compound  method  remark  result
W(110) on ZrC(001) (rock salt structure)  r2SCAN+rVV10  -  work of separation 3.67 J/m²; work of adhesion (at most twice the metal's surface energy) 3.67 J/m²; contact angle 93.5 degrees; spacing 1.63 Å
I4/mmm In(110)/F-43m SiGe(110), coincidence cell 2  r2SCAN+rVV10  this method failed a lab check: work of separation  work of separation 1.47 J/m²
Fm-3m SrS(100)/F-43m GaSb(110), coincidence cell 2  r2SCAN+rVV10  -  work of separation 0.412 J/m²; shortest distance across 2.47 Å; interface dipole -1.57 eV
P42/mnm SnO2(110) on Pnma GeS(100)  r2SCAN+rVV10  -  work of separation 0.653 J/m²; shortest distance across 1.99 Å; interface dipole 1.10 eV